DFT results

| compound | symmetry | theory | result |
|---|---|---|---|
| Y2CuAs | Amm2, no. 38 | r2SCAN | modulus of rigidity (G) 53.2 GPa; Young's modulus 132 GPa; Poisson ratio 0.24; theoretical density 5.96 g/cc; bulk modulus of elasticity 84.2 GPa; AU 0.21 |
| CsHg2InCl4 | P1, no. 1 | r2SCAN+rVV10 | effective electron mass at 6° to the a direction 0.82 m_e; electron m* at 19° relative to [011] 1.3 m_e; electron m* at 11° relative to [01−1] 2.4 m_e |